Calculated properties

Calculations on a (110) slab of orthorhombic AuGa (Pnma, No. 62) (4.7 Å film) with DFT-LDA yield a workfunction of 4.75 eV. With hybrid DFT (HSE06), we obtain for a (11-20) slab of trigonal SrZnBiH (P3m1, No. 156) (6.7 Å film) an ionization potential (IP) of 4.52 eV. Calculations on tetragonal Ba12AlZn2 (I4/m, No. 87) with PET-OMAD-S (machine-learned potential) yield a G_Hill of 6.77 GPa, a modulus of elasticity (Hill average) of 16.45 GPa, an elastic tensor component C11 of 14.90 GPa, an elastic tensor component C12 of 7.65 GPa, an elastic tensor component C13 of 4.20 GPa and an elastic tensor component C33 of 25.81 GPa. Calculations on tetragonal TaVSi2AsP (P4mm, No. 99) with GAM yield a density of electronic states g(E) within roughly 0.4 eV on either side of the Fermi level of 0.271 states/eV per atom and a mixing enthalpy with respect to P4mm TaVSi2As2 and P4mm TaVSi2P2 of 51.67 meV/atom.